Q: What does PBEsol on rescaled r2SCAN geometries give for a free-standing 2.25 nm thick (010) film of TiSi2 [Cmcm] (16 atomic layers, both faces Si-terminated and cut 1.99 Å above the next Ti layer, 300 K, current along [100]) (remark: not checked against measurements)?
A: The width-normalised Sharvin conductance G_Sh/W is 13.0 G₀/nm, the ballistic Landauer conductance per cross-sectional area G/A is 0.448 ×10¹⁵ S/m², the area-normalized ballistic conductance relative to bulk is 1.18 and the conductivity relative to bulk at the same constant relaxation time is 1.11.

Task: estimate the PBEsol + non-self-consistent spin-orbit coupling on rescaled r2SCAN geometries result for a free-standing (001) slab, 2.95 nm thick, of tetragonal NbAs (niobium arsenide) [I4_1md, No. 109] (thickness: 20 atomic layers, termination: asymmetric (Nb on top), top-side adsorbate: ordered H at 8.3 atoms/nm², temperature: 300 K, transport axis: in-plane <100> with the lower conductance) (remark: not checked against measurements; functionals differ widely on its moments).
Answer: width-normalised Sharvin conductance G_Sh/W 7.74 G₀/nm, ballistic Landauer conductance per cross-sectional area G/A 0.205 ×10¹⁵ S/m², area-normalized ballistic conductance relative to bulk 4.43 and conductivity relative to bulk at the same constant relaxation time 3.38